[r2SCAN+U+rVV10] monoclinic (NH4)2Mn(SO4)F3 (P2_1/c): formation energy from the elements = -1.34 eV per atom
[r2SCAN] tetragonal LiHgPS4 (I-4): CBM effective mass = 0.57 m₀
[r2SCAN] trigonal ScMg2Zn3 (P-3m1): lightness (L*) = 81, color coordinate a* = 4, CIELAB b* = 3, metric chroma C*ab = 5
[r2SCAN+U+rVV10] triclinic SrIn2CrBr6 (P-1): shortest Cr–Br bond length = 2.54 Å, shortest Sr–Br bond length = 3.00 Å, shortest In–Br bond length = 3.16 Å